DFT results

| compound | symmetry | theory | formation energy [eV atom⁻¹] |
|---|---|---|---|
| In$_2$Ga$_3$Sb$_5$ | I$\bar{4}$m2 | PBEsol | -0.09 |
| Sr$_2$ZrSnO$_6$ | P4/mmm | revPBE | -2.61 |
| Sr$_2$LuNbO$_6$ | Amm2 | MACE-MPA-0 (machine-learned potential) | -3.18 |
| Pb$_2$Fe$_3$O$_5$ | P2/m | PBE+U | -1.35 |